Calculations on La2MnSiO6 [P4/mmm] with MACE-MPA-0 (machine-learned potential) (remark: without LO-TO splitting) yield an ω_max(Γ) of 839 1/cm.
Calculations on MgZn4S5 [I-4m2, tetragonal] with DFT-LDA (remark: doubtful; without LO-TO splitting) yield an ω_max(Γ) of 430 1/cm.
Calculations on CsCdI2Br [Pmmm, orthorhombic] with PET-MAD-S 1.6 (machine-learned potential) (remark: without LO-TO splitting) yield an ω_max(Γ) of 150 1/cm.
Calculations on SnAl7 [P4/mmm] with PET-OMAD-S (machine-learned potential) (remark: without LO-TO splitting) yield an ω_max(Γ) of 289 1/cm.